Computed values

Within r2SCAN meta-GGA, a neutral Zr antisite on the Pd site (Zr_Pd) in PdCo4Zr (#216) (24-atom cell) is found to have a mean outward shift of the defect site's first shell of neighbours of 0.025 Å and a largest shift of a host atom of 0.133 Å.
Within DFT (PBEsol), a neutral S monovacancy (V_S) in In2S (#166) (24-atom cell) is found to have a mean outward shift of the defect site's first shell of neighbours of -0.329 Å and a largest shift of a host atom of 0.408 Å.